crystal; functional; remark; jump rate per path along the easiest diffusion direction at 25 °C [s⁻¹]; jump rate per path along the easiest diffusion direction at 100 °C [s⁻¹]; jump rate per path along the easiest diffusion direction at 250 °C [s⁻¹]; jump rate per path along the easiest diffusion direction at 400 °C [s⁻¹]
Na_1 on Mo(110); transition-state theory on RPBE with r²SCAN+rVV10's prefactor; "the same calculation in r2SCAN+rVV10 missed its lab check on barriers; only a scale, as the barrier is under 3 kT"; 2.7e+11; 3.6e+11; 5e+11; 6.1e+11
a single Sn adatom on Ir(100); transition-state theory on PBEsol with r²SCAN+rVV10's prefactor; the same calculation in r2SCAN+rVV10 missed its lab check on barriers; 0.77; 250; 190000; 7.3e+06